Calculated properties

1. organosilicate glass (SiCOH) with CH3/Si = 1 (Si$_{22}$C$_{22}$O$_{33}$H$_{66}$ model), one Xe atom, at one supercell's bottleneck, with a closest Xe–H contact of 2.82 Å and its centre 1.77 Å from the nearest atom of the empty host: r2SCAN+rVV10 (remark: not checked against measurements; the glass is a bond-switching model) E$_{TS}$ − E$_{gas}$ for permeation (TS: highest point of the easiest path through the glass, gas: free-gas reference state) 0.24 eV, E$_{TS}$ − E$_{min}$ for diffusion (TS: highest point of the easiest path through the glass, min: lowest-energy site) 0.45 eV, permeation-barrier zero-point correction ΔE$_{ZPE}$ 0.01 eV
2. amorphous SiOCN network in which 11% of the atoms are hydrogen (simulation cell Si$_{40}$O$_{40}$N$_{18}$C$_{10}$H$_{14}$), one H2O molecule, passing through a ring of 7 Si, 2 N and 5 O at one periodic cell's bottleneck, centred 1.33 Å from the nearest atom of the undisturbed structure, closest contact 1.40 Å between H of the gas and O of the glass: r2SCAN on r2SCAN+rVV10 geometries (remark: not checked against measurements; the glass is a bond-switching model; for the intact gas, which may also react with the glass) E$_{TS}$ − E$_{gas}$ for permeation (TS: highest point of the easiest path through the glass, gas: free-gas reference state) 0.85 eV, E$_{TS}$ − E$_{min}$ for diffusion (TS: highest point of the easiest path through the glass, min: lowest-energy site) 1.32 eV
3. amorphous TiO2, one H2 molecule: PBE0-D3(BJ) on r2SCAN+rVV10 geometries (remark: not checked against measurements; a learned potential made the glass; for the intact gas, which may also react with the glass; in some cells a lower path may be missing) activation energy for permeation, from the gas phase to the top of the easiest path through the glass (median of 5 cells) 1.40 eV, median diffusion activation energy E$_{D}$ (5 cells, maximum along the most favourable pathway through the glass, measured from the most stable site) 1.30 eV
4. hydrogenated amorphous silicon carbonitride (SiCN:H) with 21% H (modelled as Si46N32C26H28), one NH3 molecule, at one cell's bottleneck, in a ring of 9 Si, 4 C and 5 N atoms, centred 1.39 Å from the nearest atom of the undisturbed glass, closest contact H to H 1.69 Å: r2SCAN+rVV10 (remark: not checked against measurements; the glass is a bond-switching model; for the intact gas, which may also react with the glass) E$_{TS}$ − E$_{gas}$ for permeation (TS: highest point of the easiest path through the glass, gas: free-gas reference state) 1.86 eV, E$_{TS}$ − E$_{min}$ for diffusion (TS: highest point of the easiest path through the glass, min: lowest-energy site) 2.45 eV, permeation-barrier zero-point correction ΔE$_{ZPE}$ 0.15 eV